At the HSE06+D3 level, CuAgSrGeS₄ in I4̄, no. 82 shows a theoretical minimum direct band gap of 2.03 eV, a bandgap calculated with spin–orbit coupling (SOC) of 1.91 eV, a ρ of 4.68 g/cm³ and an energy above the lowest-energy combination of other phases of 4 meV per atom.

At the r2SCAN+rVV10 level, Ir₉La₄B₂ in P3̄m1, no. 164 shows a modulus of rigidity of 85 GPa and a Young's modulus E of 224 GPa.

At the r2SCAN+rVV10 level, IrEr₆I₁₀ in P1̄, no. 2 (remark: 4f moments left out; the magnetic order is undecided) shows a net magnetization of 0.06 μB per atom.

At the r2SCAN level, PbInHf₃B₂N in R3m, no. 160 shows a net magnetization of 0.00 μB per atom.

According to r2SCAN, Ta₄Ge₂C₃ in P3̄m1, no. 164 has a ΔHf of -0.48 eV/atom.

According to r2SCAN, Ce₃Si₃N in Cmcm, no. 63 has a ρ of 5.61 g/cm³, an energy above the lowest-energy combination of other phases of 137 meV per atom, a cohesive energy of 5.26 eV/atom and a D(EF) of 1.09 per eV per atom.

At the r2SCAN level, PtMg₉Si₁₀P₂₀ in I4̄, no. 82 shows a modulus of rigidity of 38 GPa and a Young's modulus E of 100 GPa.

At the PBEsol level, Cs2SiTe3 in C2/m shows a V/N of 43.5 Å³/atom.

At the r2SCAN level, Ta6W7InSb2 in P4/mmm shows a ΔHf of -0.06 eV/atom.

According to r2SCAN+U, scaled to measurement, MgSiF6 in R-3 has an Eem(Mn²⁺) from r²SCAN+U of 2.22 eV.

At the r2SCAN level, Ga₂Mo (112̄1) in P6₂22, no. 180 shows a surface formation energy of 1.42 J/m².

According to r2SCAN, RuTiO₄ in Cmmm, no. 65 has a modulus of rigidity of 110 GPa and a Young's modulus E of 287 GPa.

According to r2SCAN, Pt4CuAl in P21/m has a ρ of 16.82 g/cm³, an energy above the lowest-energy combination of other phases of 35 meV per atom, a cohesive energy of 5.55 eV/atom and a D(EF) of 0.45 per eV per atom.

At the HSE06 level, AlBeAsTe in Pca2₁, no. 29 shows a V/N of 22.6 Å³/atom.

According to r2SCAN, AlAuPt₂ (001) in P4/nmm, no. 129 has a r²SCAN adsorption energy of F of 0.80 eV.

According to r2SCAN, ZrYGe₂ in P2₁/m, no. 11 has an incompressibility of 103 GPa.

According to r2SCAN, Co₂B in Fddd, no. 70 has a theoretical band gap of 0.00 eV. Experimentally, Co2B (I4/mcm) has a band gap of 0 eV (a metal, no gap).

According to r2SCAN, Ga₃Fe (111) in P4₂/mnm, no. 136 (no spin) (remark: may be polar) has a surface formation energy of 1.40 J/m².

According to r2SCAN, SnCuSc in F4̄3m, no. 216 has a ρ of 6.34 g/cm³, an energy above the lowest-energy combination of other phases of -134 meV per atom, a cohesive energy of 4.33 eV/atom and a D(EF) of 0.14 per eV per atom.

According to r2SCAN, CdMg₆O₇ in R3̄m, no. 166 has an incompressibility of 162 GPa.

At the r2SCAN level, CsTl3Zn2B4O10 in P-1 shows a modulus of rigidity of 8 GPa and a Young's modulus E of 22 GPa.

According to r2SCAN, Ta₈Sc₇N₁₆ in P3̄m1, no. 164 has a modulus of rigidity of 193 GPa and a Young's modulus E of 469 GPa.

According to r2SCAN, TaRhO₄ in P4̄2₁m, no. 113 has a ρ of 8.59 g/cm³ and a cohesive energy of 6.30 eV/atom.

At the r2SCAN level, TaTiN₂ (101̄0) in P6₃/mmc, no. 194 shows a surface formation energy of 2.09 J/m².

According to r2SCAN, WNdLaO₆ in I4₁cd, no. 110 has an incompressibility of 109 GPa.

According to r2SCAN, MgLi₄Ge₂Se₇ in Cc, no. 9 has a ρ of 3.70 g/cm³, an energy above the lowest-energy combination of other phases of -5 meV per atom and a cohesive energy of 3.39 eV/atom.

At the r2SCAN level, CaPoO₃ in R3c, no. 161 shows a V/N of 15.5 Å³/atom.

At the r2SCAN level, Ca₃B₂N₄ in Cmce, no. 64 shows a V/N of 14.4 Å³/atom.

At the r2SCAN level, Rh₂Ru₂SrCsAs₄ in P4̄m2, no. 115 shows a V/N of 22.2 Å³/atom.

At the r2SCAN+rVV10 level, Li₇Cs₂Sb₃ in R3m, no. 160 shows a net magnetization of 0.00 μB per atom.

According to r2SCAN+rVV10, Ga₆CoK in P4/mmm, no. 123 has an incompressibility of 61 GPa.

At the r2SCAN+rVV10 level, LiSbTe₂ in R3̄m, no. 166 shows a ΔHf of -0.50 eV/atom.